Simulation summary

compound & space group & theory & ε′(633 nm) & imaginary dielectric function ε$_2$(633 nm) \\
\hline
MnPt$_2$Cu & I4/mmm & r2SCAN meta-GGA & -1.2 & 21 \\
BaSrZn$_2$Bi$_4$ & I4mm & r2SCAN+rVV10 & 11 & 9.1 \\